Calculated properties

formula; system; method; remark; ETS(covered) − ETS(clean), both relative to the gas phase [eV]
surface step H2* + F* → HF* + H* on an Rh(111) slab carrying 11.9 preadsorbed F atoms per nm²; surface cell area 1.01 nm²; r2SCAN+rVV10//rev-vdW-DF2; "the same calculation in rev-vdW-DF2 missed its lab check on clean surfaces' barriers; the slab's lower magnetic state isn't used; it binds differently on the clean surface"; 1.55
reaction Ru(MeCp)2* → Ru(MeCp)* + (MeCp)* on Ru(0001) precovered with 7.5 O per nm²; surface cell area 1.59 nm²; RPBE//rev-vdW-DF2; "the clean surface was searched harder than the layer; DFT didn't follow the whole path; the clean surface's value is doubtful"; 0.63